Simulation summary

At the SevenNet-l3i5 (machine-learned potential) level, Au3Cu2 (No. 166) shows a bulk elastic modulus of 133 GPa.

At the DFT (r2SCAN) level, KLaI4 (No. 123) shows a bulk elastic modulus of 20 GPa.

At the DFT-PBEsol level, La2Rh4PdBi3 (P-4m2) shows a bulk elastic modulus of 112 GPa.

At the PET-OMat-S (machine-learned potential) level, YPdAs2 (No. 129) shows a bulk elastic modulus of 86 GPa.

According to MACE-MPA-0+D3(BJ) (machine-learned potential), CdV2O6 (Amm2) has a bulk elastic modulus of 53 GPa.

According to DFT (r2SCAN), RbCoO2 (P63/mmc) has a bulk elastic modulus of 141 GPa.

According to MACE-MPA-0 (machine-learned potential), SrMn3O4 (No. 65) has a bulk elastic modulus of 73 GPa.

According to hybrid DFT (HSE06), Ti2ZnN MAX phase has a bulk elastic modulus of 155 GPa.

At the DFT (r2SCAN) level, CaY2O4 (No. 227) (cell parameters taken from CaLa2O4) shows a bulk elastic modulus of 56 GPa.

At the MACE-MPA-0 (machine-learned potential) level, LuScSi (No. 139) shows a bulk elastic modulus of 74 GPa.

According to PET-OMAD-S (machine-learned potential), NbW4PtAl2 (No. 6) has a bulk elastic modulus of 226 GPa.

At the DFT (r2SCAN) level, AgLaO2 (R-3m) shows a bulk elastic modulus of 100 GPa.

At the MACE-MPA-0 (machine-learned potential) level, YGeSi (No. 63) shows a bulk elastic modulus of 72 GPa.

At the PET-MAD-S 1.6 (machine-learned potential) level, Sr5PbS6 (No. 162) shows a bulk elastic modulus of 51 GPa.

According to PET-OMat-S+D3(BJ) (machine-learned potential), wurtzite HgTe has a bulk elastic modulus of 41 GPa. In experiments on HgTe (zincblende, F-43m), the bulk modulus is 43 GPa.

According to PET-MAD-S 1.6+D3(BJ) (machine-learned potential), PN2F5 (No. 1) has a bulk elastic modulus of 8 GPa.

According to SevenNet-0+D3(BJ) (machine-learned potential), AsOF (P21/c) has a bulk elastic modulus of 16 GPa.

According to PET-MAD-S 1.6 (machine-learned potential), ordered ScTe0.75Se0.25 (No. 225) (remark: doubtful) has a bulk elastic modulus of 71 GPa.

At the SevenNet-0 (machine-learned potential) level, Mn3SnGe2 (No. 191) shows a bulk elastic modulus of 110 GPa.

According to PET-OMat-S+D3(BJ) (machine-learned potential), ordered CdS0.2Te0.8 (No. 44) has a bulk elastic modulus of 42 GPa.

According to vdW-DF2, Mg6Te5Se (No. 12) has a bulk elastic modulus of 41 GPa.

At the DFT-PBEsol level, Rb2LiGaF6 (Fm-3m) shows a bulk elastic modulus of 48 GPa.

At the DFT (r2SCAN) level, MgAl2SiO6 (No. 148) shows a bulk elastic modulus of 213 GPa.

According to DFT-PBEsol, Ca4SbS2Cl (No. 139) (cell parameters taken from Ca4AsS2Cl) has a bulk elastic modulus of 61 GPa.